Crystal	Space group	System	Method	Remark	γ$_{surf}$ [J m-2]	experimental value
Al$_4$CuRu (100) surface	I422	slab thickness = 9.0 Å	SevenNet-0 (machine-learned potential)	-	1.3	-
CuZnSe2	R3m	(11-20) surface, 5.8 Å film	DFT-PBEsol	-	0.5	-
LaSi$_2$TaO$_8$ (100) surface	I$\bar{4}$m2	slab thickness = 6.9 Å	DFT-PBE	doubtful: it includes the strain energy of another functional's geometry	0.4	-
WMo4	Fmmm	(010) surface, 4.4 Å film	DFT-PBEsol	-	3.1	-
Bi$_4$Ni$_3$ (001) surface	C2/m	slab thickness = 5.4 Å	r2SCAN+rVV10	doubtful: it includes the strain energy of another functional's geometry	0.4	-
AlInAsSb (11$\bar{2}$0) surface	R3m	slab thickness = 8.7 Å	PET-OMat-S (machine-learned potential)	-	0.3	-
InTi$_2$C (11$\bar{2}$0) surface	P6$_3$/mmc	slab thickness = 6.2 Å	DFT-PBEsol	-	2.4	-
Ti2GaAl	Pmmm	(110) surface, 11.6 Å film	DFT-PBE	-	1.6	-
Fe	Fm-3m	(111) surface, 9.8 Å film	DFT-PBE	doubtful: it includes the strain energy of another functional's geometry	2.7	Fe (phase not stated): mean surface energy 1.95 J/m² (crystal-vapor)
AlGaInP$_3$ (11$\bar{2}$0) surface	P3m1	slab thickness = 6.0 Å	DFT-PBE	-	0.7	-
Ni$_2$LaGe$_2$ (100) surface	I4/mmm	slab thickness = 4.2 Å	DFT-PBEsol	-	1.4	-
RuNi (11$\bar{2}$0) surface	R$\bar{3}$m	slab thickness = 7.9 Å	MACE-MPA-0 (machine-learned potential)	-	2.5	-
NiPtGeSi (010) surface	Pmc2$_1$	slab thickness = 5.9 Å	DFT-PBE	doubtful: it includes the strain energy of another functional's geometry	1.6	-
L10 iron palladium (110) surface	P4/mmm	slab thickness = 15.3 Å	MEAM (force field)	-	2.1	-
Al2CO	P-6m2	(11-20) surface, 3.5 Å film	DFT-PBEsol	-	1.3	-
Cu$_3$Co$_2$ (001) surface	Immm	slab thickness = 12.2 Å	MEAM (force field)	-	1.5	-